[r2SCAN] ordered Sn₀.₅Ge₂.₅V₂ [I4̄]: V/N = 18.1 A^3/atom
[r2SCAN] SbVAs₂F₂ [P6̄m2]: computed energy gap = 0.00 eV
[r2SCAN] cristobalite-type BPO4 [I-4], +1% uniaxial strain along [100] (remark: doubtful): shortest P–neighbor distance in the first coordination shell = 1.527 Å, longest P bond length in the first coordination shell = 1.528 Å
[PBEsol] PdNb2Te6, sheet, -0.75% biaxial strain in its plane: work function φ = 4.60 eV